DFT results

beta-GaS [P63/mmc], sheet, 1 layer by r2SCAN+D3(BJ) => mean distance to the nearest neighbour 2.327 Å, height between the outermost atoms 4.587 Å, lattice constant a 3.575 Å
Bi4Sb2Te9 [C2/m], atomically thin sheet, 1-layer-thick film by PBE+D3(BJ) => mean distance to the nearest neighbour 3.049 Å, height between the outermost atoms 7.623 Å, lattice constant a 4.308 Å, lattice constant b 22.44 Å
V2CSi [R-3m], (11-20) surface plane, 7.2 Å thin film by DFT-PBEsol => mean distance to the nearest neighbour 2.099 Å, distance between the film's outermost nuclei 5.912 Å, shortest distance between two atoms 1.933 Å
ZrNbP [Pnma], (001) surface plane, 8.2 Å thin film by DFT-PBEsol => mean distance to the nearest neighbour 2.562 Å, distance between the film's outermost nuclei 6.479 Å, shortest distance between two atoms 2.505 Å
CoPtNi [P3m1], (11-20) surface plane, 4.0 Å thin film by DFT-PBE => mean distance to the nearest neighbour 2.413 Å, distance between the film's outermost nuclei 2.708 Å, shortest distance between two atoms 2.234 Å
KO3Br [R3m], (11-20) surface plane, 11.8 Å thin film by DFT-PBEsol => mean distance to the nearest neighbour 1.886 Å, distance between the film's outermost nuclei 10.77 Å, shortest distance between two atoms 1.665 Å
hexagonal cadmium telluride [P63mc], (10-10) surface plane, 4.0 Å thin film by DFT-PBEsol => mean distance to the nearest neighbour 2.738 Å, distance between the film's outermost nuclei 2.064 Å, shortest distance between two atoms 2.738 Å
WMoO4 [Cmmm], (100) surface plane, 7.0 Å thin film by DFT-PBEsol => mean distance to the nearest neighbour 1.920 Å, distance between the film's outermost nuclei 6.973 Å, shortest distance between two atoms 1.832 Å
Cr3S4-type FeTi2S4, (001) surface plane, 10.5 Å thin film by DFT-PBE => mean distance to the nearest neighbour 2.374 Å, distance between the film's outermost nuclei 8.536 Å, shortest distance between two atoms 2.277 Å
Fe2Ni [P-3m1], (10-10) surface, 10.1 Å film by DFT (LDA) => mean distance to the nearest neighbour 2.312 Å, distance between the film's outermost nuclei 8.796 Å, shortest distance between two atoms 2.240 Å
Ni3Cu2Al5 [P4/mmm], (110) surface plane, 4.1 Å thin film by DFT-PBE => mean distance to the nearest neighbour 2.480 Å, distance between the film's outermost nuclei 2.149 Å, shortest distance between two atoms 2.449 Å
cubic calcium fluoride, (111) surface plane, 12.6 Å thin film by DFT (r2SCAN) => mean distance to the nearest neighbour 2.345 Å, distance between the film's outermost nuclei 11.00 Å, shortest distance between two atoms 2.338 Å
Bi2InSbTe3Se3 [Cm], atomically thin sheet, 2-layer by PBE+D3(BJ) => mean distance to the nearest neighbour 2.857 Å, height between the outermost atoms 17.13 Å, mean spacing of the layers 9.786 Å
titanium ditelluride (TiTe2) [Fd-3m], (001) surface plane, 5.4 Å thin film by DFT-PBEsol => mean distance to the nearest neighbour 2.627 Å, distance between the film's outermost nuclei 3.354 Å, shortest distance between two atoms 2.625 Å
TiSnS2Se2 [C2/m], atomically thin sheet, 1-layer-thick film by PBE+D3(BJ) => mean distance to the nearest neighbour 2.526 Å, height between the outermost atoms 3.279 Å, lattice constant a 3.523 Å, lattice constant b 6.424 Å
W3Ge2Si4 [C2/m], (100) surface plane, 5.9 Å thin film by DFT (LDA) => mean distance to the nearest neighbour 2.438 Å, distance between the film's outermost nuclei 5.354 Å, shortest distance between two atoms 2.359 Å
CoCuAl2 [Pmn21], (100) surface plane, 6.2 Å thin film by DFT-PBEsol => mean distance to the nearest neighbour 2.425 Å, distance between the film's outermost nuclei 4.391 Å, shortest distance between two atoms 2.325 Å
In2TeSe [R3m], sheet, 2 layers by PBE+D3(BJ) => mean distance to the nearest neighbour 2.747 Å, height between the outermost atoms 13.99 Å, mean spacing of the layers 8.517 Å
PtNiSi2 [Pmn21], (100) surface plane, 3.5 Å thin film by DFT-PBE => mean distance to the nearest neighbour 2.248 Å, distance between the film's outermost nuclei 1.801 Å, shortest distance between two atoms 2.201 Å
CsCl-type CaCd, (110) surface plane, 16.0 Å thin film by DFT-PBEsol => mean distance to the nearest neighbour 3.219 Å, distance between the film's outermost nuclei 13.54 Å, shortest distance between two atoms 3.169 Å
BaPtGe [P213], (001) surface plane, 6.8 Å thin film by DFT-PBE => mean distance to the nearest neighbour 2.650 Å, distance between the film's outermost nuclei 5.303 Å, shortest distance between two atoms 2.405 Å
chalcopyrite silver indium selenide, (110) surface plane, 4.3 Å thin film by DFT (r2SCAN) => mean distance to the nearest neighbour 2.541 Å, distance between the film's outermost nuclei 3.199 Å, shortest distance between two atoms 2.536 Å
Fe2SeTe [P-6m2], (11-20) surface plane, 3.9 Å thin film by DFT-PBEsol => mean distance to the nearest neighbour 2.396 Å, distance between the film's outermost nuclei 2.912 Å, shortest distance between two atoms 2.347 Å
HfTi2N3 [P-3m1], (10-10) surface, 5.3 Å film by DFT-PBEsol => mean distance to the nearest neighbour 1.946 Å, distance between the film's outermost nuclei 4.144 Å, shortest distance between two atoms 1.906 Å
CoNi2Cu2 [I4/mmm], (110) surface, 7.0 Å film by DFT-PBEsol => mean distance to the nearest neighbour 2.406 Å, distance between the film's outermost nuclei 5.312 Å, shortest distance between two atoms 2.356 Å
Cd2PCl [R3m], (11-20) surface, 4.3 Å film by DFT-PBEsol => mean distance to the nearest neighbour 2.450 Å, distance between the film's outermost nuclei 3.120 Å, shortest distance between two atoms 2.417 Å
HfTiSi2 [P21/m], (010) surface plane, 3.7 Å thin film by DFT (LDA) => mean distance to the nearest neighbour 2.508 Å, distance between the film's outermost nuclei 2.109 Å, shortest distance between two atoms 2.385 Å
SnSiO4, (100) film, about 9 Å thick (on the ordered crystal's own axes), with Se for the outermost O by DFT-PBE => mean distance to the nearest neighbour 1.907 Å, height between the outermost atoms 11.14 Å, distance from a replaced site to the nearest atom of the rest of the film 2.302 Å
TaVO5 [P21/m], sheet, 2 layers by PBE+D3(BJ) => mean distance to the nearest neighbour 1.794 Å, height between the outermost atoms 14.32 Å, mean spacing of the layers 7.089 Å
Al6P3As2Sb [C2], (100) surface plane, 6.0 Å thin film by DFT-PBEsol => mean distance to the nearest neighbour 2.392 Å, distance between the film's outermost nuclei 4.574 Å, shortest distance between two atoms 2.340 Å
Ni3Sn2Sb2 [C2/m], (001) surface plane, 15.3 Å thin film by DFT-PBEsol => mean distance to the nearest neighbour 2.555 Å, distance between the film's outermost nuclei 13.44 Å, shortest distance between two atoms 2.438 Å
In2AsSb [P3m1], (11-20) surface plane, 6.7 Å thin film by DFT-PBEsol => mean distance to the nearest neighbour 2.669 Å, distance between the film's outermost nuclei 5.154 Å, shortest distance between two atoms 2.601 Å